- YInS$_{2}$ (space group P6$_{3}$/mmc): MACE-MPA-0 (machine-learned potential) volume 26.2 Å³/atom
- rubidium niobate (space group R3m), on the lattice of KNbO3: HSE06 theoretical energy band gap 3.43 eV
- Au$_{2}$AgZn (space group P4/mmm), at 8 GPa: PET-OMAD-S (machine-learned potential) volume 15.2 Å³/atom
- Ga$_{5}$AlP$_{3}$N$_{3}$ (space group P3m1): PBEsol (remark: without LO-TO splitting) top zone-centre optical mode 628 cm⁻¹
- LaBiRuAlO$_{6}$ (space group R3), at 3 GPa: r2SCAN (remark: doubtful: two programs disagree under PBEsol) shortest Bi nearest-neighbour distance 2.357 Å, longest Bi bond length in the first coordination shell 2.408 Å
- Nb$_{4}$GaGeC$_{2}$ (space group P$\bar{6}$m2): r2SCAN volume 14.4 Å³/atom
- InBiCl$_{6}$ (space group P312): BEEF-vdW min. optical phonon freq. at Γ (imag. as negative) 39.80 cm⁻¹
- MnNi$_{2}$ (space group C2/m): r2SCAN (remark: not the ground state) mean density of states in a window of roughly ±0.2 eV centred on E$_{F}$ 0.503 states/eV per atom, degree of spin polarisation around E$_{F}$ -38.64 %, maximum local spin moment 3.664 μ_B
- Ti2Ge (space group I4/mcm): r²SCAN+SOC mean density of states in a window of roughly ±0.2 eV centred on E$_{F}$ 0.458 states/eV per atom, relative energy vs. the P$\bar{6}$2m polymorph 59.78 meV per atom
- Zr$_{3}$Nb$_{3}$Ir$_{2}$ (space group Pmm2): HSE06 mean density of states in a window of roughly ±0.2 eV centred on E$_{F}$ 0.679 states/eV per atom
- Pb$_{2}$HfZrO$_{6}$ (space group P1): LDA hole effective mass m$_{h}$* harmonically averaged over directions 0.791 m0
- Sr$_{3}$Bi$_{2}$O$_{8}$ (space group R$\bar{3}$m): MS-B86bl theoretical smallest valence-to-conduction band gap at the same k-point 1.460 eV
- SnCN$_{2}$ (space group P6$_{3}$/mmc): vdW-DF-cx mean density of states in a window of roughly ±0.2 eV centred on E$_{F}$ 0.048 states/eV per atom
- Cs$_{2}$RbGaF$_{6}$ (space group R$\bar{3}$): SevenNet-0 (machine-learned potential) elastic modulus C$_{44}$ 18.22 GPa, isotropic Poisson ratio (VRH) 0.311, v$_{L}$ (polycrystal) 3.362 km s⁻¹, aggregate shear-wave velocity V$_{S}$ 1.761 km s⁻¹, Debye temperature from elastic constants 215.0 K
- Ga$_{2}$SeS (space group R3m): r²SCAN+rVV10 theoretical smallest valence-to-conduction band gap at the same k-point 1.612 eV
- La2Co2Al (space group Immm): PBEsol E$_{form}$ -0.23 eV/atom